Computed values

## HfSSe, sheet, +0.8% uniaxial strain along a shortest lattice vector
PBE results
ionization potential: 5.9 eV

## GaAsSe2Te, sheet
HSE06 results
remark: doubtful
ionization potential: 5.8 eV

## In$_5$GaTe$_2$Se$_4$, freestanding sheet, biaxial strain ε$_∥$ = +3%
HSE06+D3(BJ) results
remark: doubtful
ionization potential: 6.2 eV

## BiSbTe$_3$, freestanding sheet, biaxial strain ε$_∥$ = +3%
PBEsol results
ionization potential: 5.3 eV

## ordered In$_{0.5}$Ga$_{0.5}$S, freestanding sheet, in the unit cell of InGaSe$_2$
r²SCAN results
remark: doubtful
ionization potential: 6.4 eV

## Ga2SbAsSe3Te3, sheet
PBE results
remark: doubtful
ionization potential: 5.3 eV

## In$_5$GaSe$_6$, freestanding sheet, biaxial strain ε$_∥$ = +3%
BLYP results
ionization potential: 5.6 eV

## TiPt2S2Se4, sheet, +2% uniaxial strain along a shortest lattice vector
HSE06 results
remark: doubtful
ionization potential: 6.2 eV

## W2S3Se, sheet, +4% uniaxial strain along a shortest lattice vector
HSE06 results
remark: doubtful
ionization potential: 5.7 eV

## NbS$_2$Br$_2$, freestanding sheet
LDA results
ionization potential: 5.9 eV

## AlBP$_2$, freestanding sheet
PBE results
ionization potential: 5.3 eV

## SnSSe, sheet
HSE06 results
remark: doubtful
ionization potential: 6.9 eV

## Zr2As2ClBr, sheet
PBEsol results
remark: doubtful
ionization potential: 5.1 eV

## H$_2$CdO$_2$, freestanding sheet, biaxial strain ε$_∥$ = +2%
r²SCAN results
ionization potential: 4.8 eV

## Pt3TeSSe4, sheet, uniaxial ε = -0.8% along the shortest lattice translation
SCAN results
remark: doubtful
ionization potential: 5.8 eV

## In$_3$Al$_2$GaSe$_6$, freestanding sheet, biaxial strain ε$_∥$ = +1.5%
PBE0@PBE results
remark: doubtful
ionization potential: 7.0 eV

## NaSbSeTe, freestanding sheet, uniaxial Δa/a$_0$ = +2.4%, with a the shortest lattice vector
r²SCAN+D3(BJ) results
ionization potential: 4.9 eV

## ordered SnS$_{0.5}$Se$_{0.5}$, freestanding sheet, in the unit cell of Ge$_2$SSe
PBEsol results
ionization potential: 4.2 eV

## TiS$_2$, freestanding sheet, in the unit cell of TiSe$_2$
PBEsol results
ionization potential: 5.9 eV

## GeSSe, sheet, on the lattice of HfSSe
vdW-DF-C09 results
remark: doubtful
ionization potential: 6.2 eV

## ordered PtS$_{0.5}$Se$_{1.5}$, freestanding sheet
PBE results
remark: doubtful
ionization potential: 5.6 eV

## InSbSeTe$_2$, freestanding sheet
optB86b-vdW results
remark: doubtful
ionization potential: 5.1 eV

## ordered MoS$_{1.5}$Se$_{0.5}$, freestanding sheet, biaxial strain ε$_∥$ = +2%
HSE06 results
remark: doubtful
ionization potential: 6.3 eV

## BiSbSe$_2$Te, freestanding sheet
RPBE results
ionization potential: 5.3 eV

## Sb2SeTe2, sheet, -1% biaxial strain in its plane
HSE06@PBE results
remark: doubtful: the step to a band edge, which was taken from another method's bands, may not hold here
ionization potential: 5.6 eV

## W$_3$S$_4$Se$_2$, freestanding sheet, biaxial strain ε$_∥$ = +1.5%
PW91 results
remark: doubtful
ionization potential: 5.3 eV

## SnPtS$_3$Se, freestanding sheet
PBE results
remark: doubtful
ionization potential: 6.2 eV

## InSbS$_3$, freestanding sheet
AM05 results
ionization potential: 5.9 eV

## GeS, freestanding sheet, in the unit cell of SnS
PBE+SOC results
ionization potential: 5.3 eV

## LiSbBr4, sheet
HSE06 results
ionization potential: 7.1 eV

## MoSe$_2$, freestanding sheet, biaxial strain ε$_∥$ = +2%
LAK results
ionization potential: 5.6 eV

## ordered SnS$_{1.5}$Se$_{0.5}$, freestanding sheet
PBEsol results
remark: doubtful
ionization potential: 6.2 eV